Calculated properties

crystal  space group  theory  mean Co-site bond distance (CN = 10) [Å]
monoclinic PtCoGeSi  P2_1/m  DFT-PBEsol  2.570
TiPt2CoSi4  Pm  DFT-PBE  2.586
PtCoNi2Si4  Pm  DFT-PBE  2.512
monoclinic PtCo3SiGe3  Pm  DFT-PBEsol  2.558